DFT results

formula & system & functional & remark & result \\
\hline
AlN(10-10) with OH and H coadsorbed one per site on all first-layer Al and N atoms respectively & band of the bend of NH bonded to three Al (the lower in wavenumber of 2 such; 3 modes per cell) at the reacting site before the step O-H* + MoO2Cl2 → O-MoO2Cl* + HCl, 0.9 nm² cell & r2SCAN+rVV10 & - & harmonic wavenumber of the band's lowest mode 931 cm-1; harmonic wavenumber of the band's highest mode 963 cm-1 \\
dimerized Ge(100)-(2×1) slab with one Ge–SH and one Ge–H bond per dimer (all Ge–SH on the same side of the row) & band of the bend of GeH bonded to three Ge (8 modes per cell) at the reacting site after the step S-H* + HfCl4 → S-HfCl3* + HCl, 1.3 nm² cell & r2SCAN+rVV10 & the product may have lower forms & harmonic wavenumber of the band's lowest mode 528 cm-1; harmonic wavenumber of the band's highest mode 584 cm-1 \\
low-cristobalite SiO2(101) (single-silanol coverage: 4.9 nm⁻²) & band of the bend of OH bonded to Si (mixed with the Si-O stretch of OH bonded to Si; motion of the slab's own bonds; the higher in wavenumber of 2 such; 2 modes per cell) at the reacting site before the step O-SiMe3* + AlMe3 → O-AlMe2* + SiMe4 (earlier: SiMe3(NMe2) binds at O-H and loses NMe2 as HNMe2), 1.6 nm² cell & r2SCAN+rVV10 & such values missed their lab check in r2SCAN+rVV10 & harmonic wavenumber of the band's lowest mode 964 cm-1; harmonic wavenumber of the band's highest mode 984 cm-1 \\
OH-terminated α-Al2O3(0001) with 15.3 bridging OH nm⁻² & band of the O-H stretch of hydrogen-bonded OH bonded to two Al (2 modes per cell) at the reacting site before the step O-H* + (O)2HfCl2* → (O)3HfCl* + HCl (earlier: HfCl4 binds at O-H and loses Cl as HCl, then the grafted group loses Cl as HCl to another O-H), 1.4 nm² cell & r2SCAN+rVV10 & such values missed their lab check in r2SCAN+rVV10 & harmonic wavenumber of the band's lowest mode 3600 cm-1; harmonic wavenumber of the band's highest mode 3613 cm-1 \\
clean Ir(111) & band of the rock of CH2 bonded to C and Ir (mixed with the rock of CH3 bonded to C; 2 modes per cell) at the reacting site after the step ZnEt* → Zn* + Et* (earlier: ZnEt2 dissociates at its bond to Et), 1.0 nm² cell & r2SCAN+rVV10 & such values missed their lab check in r2SCAN+rVV10; noisy force constants; the product may have lower forms & harmonic wavenumber of the band's lowest mode 654 cm-1; harmonic wavenumber of the band's highest mode 664 cm-1 \\
amorphous InGaZnO4 with 6.9 OH/nm² & band of the antisymmetric Si-Cl stretch of Cl bonded to Si (3 modes per cell) at the reacting site before the step O-Si(SiCl3)Cl2* + H2O → O-Si(SiCl3)Cl(OH)* + HCl (earlier: Si2Cl6 binds at O-H and loses Cl as HCl; SiCl3 = trichlorosilyl), 1.2 nm² cell & r2SCAN+rVV10 & such values missed their lab check in r2SCAN+rVV10; one small patch, and a learned potential made the glass & harmonic wavenumber of the band's lowest mode 548 cm-1; harmonic wavenumber of the band's highest mode 579 cm-1; harmonic wavenumber (as seen by a field normal to the surface) 572 cm-1; harmonic wavenumber (as seen by a field parallel to the surface) 567 cm-1 \\
β-Si3N4(0001) with surface densities of 6.0 nm⁻² for NH2 and 6.0 nm⁻² for NH & band of the umbrella of CH3 bonded to C (mixed with the wag of CH2 bonded to C and N; 2 modes per cell) at the reacting site before the step N-Hf(NH2)(NEtMe)2* + NH3 → N-Hf(NH2)2(NEtMe)* + HNEtMe (earlier: Hf(NEtMe)4 binds at N-H and loses NEtMe as HNEtMe, then NH3 replaces the grafted group's NEtMe with NH2, releasing HNEtMe), 1.5 nm² cell & r2SCAN+rVV10 & such values missed their lab check in r2SCAN+rVV10 & harmonic wavenumber of the band's lowest mode 1367 cm-1; harmonic wavenumber of the band's highest mode 1378 cm-1 \\
otherwise hydrogen-covered silicon (110) face & band of the bend of SiH bonded to three Si (8 modes per cell) at the reacting site after the step SnCl4(g) → SnCl3* + Cl* (at two bonded surface atoms (bare Si and bare Si)), 1.3 nm² cell & r2SCAN+rVV10 & the product may have lower forms & harmonic wavenumber of the band's lowest mode 606 cm-1; harmonic wavenumber of the band's highest mode 655 cm-1 \\
clean Ru(0001) & band of the C-O stretch of CO bonded to W (the lower in wavenumber of 2 such; 2 modes per cell) at the reacting site before the step W(CO)5* → W(CO)4* + CO* (earlier: W(CO)6 dissociates at its bond to CO), 1.0 nm² cell & r2SCAN+rVV10 & such values missed their lab check in r2SCAN+rVV10 & harmonic wavenumber of the band's lowest mode 2040 cm-1; harmonic wavenumber of the band's highest mode 2057 cm-1 \\
Si0.5Ge0.5(100), with OH on each dimer's Si and H on its Ge, on alternate sides of the row & band of the rock of CH3 bonded to Si (the highest in wavenumber of 3 such; 3 modes per cell) at the reacting site after the step O-H* + SiMe3(NMe2) → O-SiMe3* + HNMe2, 1.2 nm² cell & r2SCAN+rVV10 & one random arrangement of the alloy; the product may have lower forms & harmonic wavenumber of the band's lowest mode 856 cm-1; harmonic wavenumber of the band's highest mode 877 cm-1; harmonic wavenumber (as seen by a field normal to the surface) 876 cm-1; harmonic wavenumber (as seen by a field parallel to the surface) 866 cm-1 \\
clean Mo(110) & band of the C-H stretch of CH bonded to two C and two Mo (4 modes per cell) at the reacting site after the step RuCp2 → Ru(C5H5)* + C5H5*, 1.1 nm² cell & r2SCAN+rVV10 & such values missed their lab check in r2SCAN+rVV10; the product may have lower forms & harmonic wavenumber of the band's lowest mode 3110 cm-1; harmonic wavenumber of the band's highest mode 3145 cm-1 \\
clean InAs(110) slab & band of the antisymmetric deformation of CH3 bonded to N (3 modes per cell) at the reacting site after the step SiMe3(NMe2) → SiMe3* + NMe2*, 1.6 nm² cell & r2SCAN+rVV10 & the product may have lower forms & harmonic wavenumber of the band's lowest mode 1461 cm-1; harmonic wavenumber of the band's highest mode 1497 cm-1 \\